HSE06-D3(BJ)//r²SCAN+rVV10 gives the etch step (*O)3Si(OH) + HF(g) → (*O)3SiF + H2O(g) (HF replacing OH, with a neighbouring group of the surface as the proton's relay) on amorphous SiO₂ surface with 4.1 OH nm⁻² (four-coordinate silicon site, initial bond distances to oxygen 1.60, 1.63, 1.64 and 1.64 Å, 1.45 nm² cell) (remark: not checked against measurements; one patch of a glass that a learned potential made; one site of one small amorphous model; the surface is metastable, as it has a lower form) a pre-reaction adsorption energy, negative for a bound state of -0.53 eV, a reaction energy from the separated reactants to the separated products of -0.31 eV, a ΔE from separated reactants to adsorbed products, prior to desorption of -0.43 eV and a desorption energy of the volatile product of 0.12 eV.